First-principles data

hydroxylated wz-ZnO(0001) with 5.6 OH per nm² in bridging positions, band of the O-H stretch of weakly hydrogen-bonded OH bonded to three Zn (one mode per cell) at the reacting site after the step O-H* + SiMe3(NMe2) → O-SiMe3* + HNMe2, in-plane cell area of 1.1 nm² | rev-vdW-DF2 (remark: not checked against measurements; the slab has an unscreened polarization field; the product may have lower forms) | absolute IR intensity A per cell (E-field perpendicular to the surface) 13 km/mol
amorphous indium-gallium oxide (2:1 In:Ga), O atom (of those within 4 Å) whose 1s level changes most at an O vacancy (charge +2) | LAK ΔSCF on r²SCAN geometries (remark: not checked against measurements; a learned potential made the glass; without the cell's charged background, about 0.2 eV higher per unit of positive charge; some sites aren't minima in HSE06; some sites include a lasting rearrangement of the glass) | mean core-level binding-energy shift ΔEB of O 1s (6 sites bonded to 3 In and 1 Ga, zero at the O average of the defect-free film) 0.13 eV | mean core-level binding-energy shift ΔEB of O 1s (4 sites bonded to 1 In and 2 Ga, zero at the O average of the defect-free film) 0.67 eV
β-Ga2O3 [C2/m], C on O's site next to a vacancy of O, on the O site with 4 Ga neighbours at a mean 2.01 Å and the O site with 3 Ga neighbours at a mean 1.87 Å, net spin 1 μB at charge -1 and 0 μB at charge -2, in a metastable form at charge -1 | HISS (remark: one charge is never the lowest (negative U); such barriers missed their lab check, and real ones can be far lower) | classical electron-capture energy barrier from the crossing of the configuration-coordinate curves, initial charge -1 0.01 eV | ΔEb for e⁻ capture (Marcus), initial charge state -1 0.02 eV
hydroxylated (101) face of α-cristobalite (SiO2) bearing 4.9 Q³ silanols per nm², etch step (*O)3SiF + H2O(g) → (*O)2SiF(OH) + *OH (H2O breaking the Si-O back bond; biaxially strained by -4%), simulation cell of 1.50 nm² | rev-vdW-DF2//r²SCAN+rVV10 (remark: not checked against measurements) | binding energy of the reactant to the surface (negative if bound) -0.66 eV | reaction energy ΔEr (product relative to isolated reactants) -0.31 eV
In-Ga-Zn oxide (amorphous, 2:3:1 metal atomic ratio), O atom (bonded to 1 Ga and 2 Zn; 1.49 Å from the defect) at interstitial H (charge -1; as a hydroxyl; nearest metals Ga at 2.1 Å, Ga at 2.3 Å, In at 2.4 Å, Zn at 2.7 Å and Zn at 3.2 Å) | DFT (r2SCAN) (remark: not checked against measurements; a learned potential made the glass; the structure isn't a minimum in HSE06; metals trap two of the electrons, and in HSE06 such forms are almost never as stable as charge +1; without the cell's charged background, about 0.2 eV higher per unit of positive charge; with the core hole its sign may differ) | initial-state ΔBE(O 1s) vs. the O mean in the defect-free film -0.58 eV | initial-state contribution to the O 1s binding energy shift, referenced to the same atom with no defect present 0.24 eV
Mn_4/1T-PtSe2 (monolayer), most stable configuration found, no reaction with the surface | HSE06+D3(BJ)//r²SCAN+rVV10 (remark: the same calculation in r2SCAN+rVV10 missed its lab check; rests on an intact structure that is metastable against reacting with the surface; its magnetic state differs between methods) | cluster binding energy per atom with respect to atoms in vacuum (> 0 if bound) 1.76 eV | energy required to break up into separate 2- and 2-atom clusters on the surface 0.25 eV
Sn-substitutional Pb in freestanding ML 1T-SnSe2 | dielectric-dependent range-separated hybrid r²SCAN (remark: a charge is only barely stable) | lowest-energy charge state for a mid-gap Fermi level 0.00 e | highest thermodynamically stable charge state 0.00 e | most negative stable charge state -2 e
Al(EtCp)Cl adsorbed on Al-terminated NiAl(100) | rev-vdW-DF2 (remark: an adsorbate's ring lies on the surface, and has nearly left its metal; some starts fell apart, so it may be short-lived) | nearest-neighbour distance from adsorbate Al to surface Al 2.54 Å | d_min(C–Al), adsorbate C to surface Al 2.03 Å | d_min(Cl–Al), adsorbate Cl to surface Al 2.37 Å | maximum C–C bond distance in the adsorbate 1.57 Å | Al–C bond length in the adsorbate 1.97 Å | Al–Cl bond length in the adsorbate 2.34 Å